compound & symmetry & case & method & result \\
\hline
In$_5$P$_3$Bi$_2$ & I$\bar{4}$m2 & - & DFT (PBEsol) & V/N 29.9 Å3/atom \\
orthorhombic MgSiN$_2$ (1 0 0) & - & 13.2 Å film & DFT (PBEsol) & CBM depth below vacuum 2.58 eV \\